r²SCAN + spin-orbit coupling run on BaSr₅S₆ in No. 12, negative charge carriers (e⁻) finished: Seebeck coefficient at 300 K (doping 1e+18 per cm³) = -499 μV/K, Seebeck coefficient at 300 K (doping 1e+19 per cm³) = -303 μV/K, Seebeck coefficient at 300 K (doping 1e+20 per cm³) = -127 μV/K, Seebeck coefficient at 300 K (doping 1e+21 per cm³) = -30 μV/K
r²SCAN run on Cs2KRh(CN)6 in P21/c finished: mean on site force constant (Cs) = 21 N/m, mean on site force constant (K) = 41 N/m, mean on site force constant (Rh) = 563 N/m, mean on site force constant (C) = 733 N/m, mean on site force constant (N) = 620 N/m
r²SCAN and r²SCAN+rVV10 run on CsPrCdTe₃ in No. 63 finished: highest polar longitudinal frequency = 168 cm-1
r²SCAN+rVV10 run on Cs2PuO2Cl4 in C2/m finished: rms displacement along one axis at 298 K (Cs) = 0.166 Å, rms displacement along one axis at 298 K (Pu) = 0.137 Å, rms displacement along one axis at 298 K (O) = 0.190 Å, rms displacement along one axis at 298 K (Cl) = 0.171 Å
r²SCAN+rVV10 run on Cs₃Er₂I₉ in No. 194 finished: highest phonon frequency = 170 cm-1, highest longitudinal phonon frequency at gamma = 168 cm-1, mean phonon frequency = 67 cm-1, Debye temperature of the mean phonon frequency = 129 K, widest phonon gap = 20 cm-1, zero point energy = 12.5 meV/atom
HSE06 + spin-orbit coupling run on Ba₂GeS₄ in No. 62, hole transport finished: Seebeck coefficient at 900 K (doping 1e+18 per cm³) = 735 μV/K, Seebeck coefficient at 900 K (doping 1e+19 per cm³) = 537 μV/K, Seebeck coefficient at 900 K (doping 1e+20 per cm³) = 342 μV/K, Seebeck coefficient at 900 K (doping 1e+21 per cm³) = 162 μV/K
r²SCAN + spin-orbit coupling run on Be2Ge2AsP3 in C2, electrons (remark: The undoped crystal's own electrons and holes change the coefficient by 10 μV/K or more up to 10¹⁸ per cm³ at 900 K, and the second set's often at heavier doping and lower temperature too. Those values hang on the gap, and on giving electrons and holes the same relaxation time. r2SCAN usually makes a gap too narrow. HSE06 gives these bands a gap of 1.44 eV) finished: Seebeck coefficient at 600 K (doping 1e+18 per cm³) = -538 μV/K, Seebeck coefficient at 600 K (doping 1e+19 per cm³) = -342 μV/K, Seebeck coefficient at 600 K (doping 1e+20 per cm³) = -169 μV/K, Seebeck coefficient at 600 K (doping 1e+21 per cm³) = -72 μV/K
r²SCAN+rVV10 and r²SCAN run on BaAg₂GeTeS₃ in No. 1 finished: largest longitudinal e = 0.69 C/m², largest longitudinal d = 20.5 pC/N, largest shear d = 38.8 pC/N, size of hydrostatic d = 17.3 pC/N, largest longitudinal g = 152 mV m/N, largest thickness coupling k2 = 8.3 %
r²SCAN + spin-orbit coupling run on LiScP₂O₇ in No. 4, hole transport (remark: The holes are so heavy that they may hop rather than move in bands, which the calculation assumes) finished: Seebeck coefficient at 600 K (doping 1e+18 per cm³) = 814 μV/K, Seebeck coefficient at 600 K (doping 1e+19 per cm³) = 615 μV/K, Seebeck coefficient at 600 K (doping 1e+20 per cm³) = 417 μV/K, Seebeck coefficient at 600 K (doping 1e+21 per cm³) = 214 μV/K
r²SCAN + spin-orbit coupling run on Ba₃CaGe₂ in No. 72, negative charge carriers (e⁻) (remark: The undoped crystal's own electrons and holes change the coefficient by 10 μV/K or more up to 10¹⁸ per cm³ at 300 K, up to 10¹⁹ at 600 K and up to 10²⁰ at 900 K, and the second set's often at heavier doping and lower temperature too. Those values hang on the gap, and on giving electrons and holes the same relaxation time. r2SCAN usually makes a gap too narrow. HSE06 gives these bands a gap of 0.33 eV) finished: highest power factor over relaxation time (with a coefficient of at least 100 microvolt per K, 300 K) = 2.3 ×10¹⁰ W/(m K² s), highest power factor over relaxation time (with a coefficient of at least 100 microvolt per K, 600 K) = 6.2 ×10¹⁰ W/(m K² s), highest power factor over relaxation time (with a coefficient of at least 100 microvolt per K, 900 K) = 16 ×10¹⁰ W/(m K² s)
r²SCAN run on Cu₂As₂O₇ in No. 12 (remark: has imaginary modes; without LO-TO splitting) finished: highest zone-center phonon = 957 cm-1
r²SCAN run on Li₂CaSiO₄ in No. 121 finished: static dielectric constant = 9
r²SCAN run on Al₈SbAs₇ in No. 216 finished: elastic constant (C11) = 112 GPa, elastic constant (C12) = 52.9 GPa, elastic constant (C44) = 55.3 GPa
r²SCAN+rVV10 run on CdIn4Br6 in P4/mnc finished: rms displacement along one axis at 0 K (Cd) = 0.048 Å, rms displacement along one axis at 0 K (In) = 0.060 Å, rms displacement along one axis at 0 K (Br) = 0.054 Å
r²SCAN run on MgCdSn₂As₄ in No. 82 finished: band gap's slope at 300 K = -0.32 meV/K, band gap's zero point shift = -46 meV, band gap's shift at 300 K = -115 meV, band gap's change from 0 to 300 K = -69 meV, mean electronic permittivity = 11.50
r²SCAN run on B₈O in No. 6, temperature: 300 K finished: frequency below which heat is carried in 100 nm grains (50%) = 232 cm-1, frequency below which heat is carried in 100 nm grains (90%) = 435 cm-1
r²SCAN run on CrON in No. 12, temperature: 600 K finished: lattice thermal conductivity within one 100 nm grain (a) = 12 W/(m K), lattice thermal conductivity within one 100 nm grain (b) = 10 W/(m K), lattice thermal conductivity within one 100 nm grain (c) = 13 W/(m K)
r²SCAN run on Ba₂CaWO₆ in No. 12, temperature: 300 K finished: lattice thermal conductivity (a) = 1.3 W/(m K), lattice thermal conductivity (b) = 1.3 W/(m K), lattice thermal conductivity (c) = 1.3 W/(m K)
r²SCAN+U and PBEsol+U run on SrFeIrO₆ in No. 149 finished: electronic permittivity = 12.0, ionic permittivity = 14.2, refractive index = 3.46, birefringence = 1.477, reflectance below the gap = 0.304, electronic polarisability = 23.0 Å³ per formula unit
r²SCAN run on Mg2GaO2(BO3) in Pbam finished: rms displacement along one axis at 0 K (Mg) = 0.048 Å, rms displacement along one axis at 0 K (Ga) = 0.036 Å, rms displacement along one axis at 0 K (B) = 0.049 Å, rms displacement along one axis at 0 K (O) = 0.051 Å
r²SCAN run on SrAu2Al5 in Immm finished: superconducting temperature at other mu star (0.10) = 0.36 K, superconducting temperature at other mu star (0.16) = 0.00 K
r²SCAN+rVV10 run on InTe in No. 166, temperature: 300 K finished: cubic forces at classical thermal displacements percent of harmonic = 20, four phonon percent of heat carrying phonons scattering = 17, tunnelling percent of conductivity = 1
r²SCAN+rVV10 run on SiAsSe in No. 52, temperature: 600 K finished: frequency below which heat is carried in 100 nm grains (50%) = 50 cm-1, frequency below which heat is carried in 100 nm grains (90%) = 134 cm-1
r²SCAN run on PtCrSnO6 in P42nm, at 600 K finished: frequency below which heat is carried in 100 nm grains (50%) = 98 cm-1, frequency below which heat is carried in 100 nm grains (90%) = 206 cm-1